Simulation summary

| Crystal | System | Method | Remark | Segregation energy at the most stable site, relative to the most stable site in bulk Cu (negative = bound) [eV] |
|---|---|---|---|---|
| N at the Σ5 (310)[001] symmetric tilt grain boundary in fcc Cu | 1.24 solute atoms per nm² | r2SCAN meta-GGA | this method missed its lab check | -0.92 |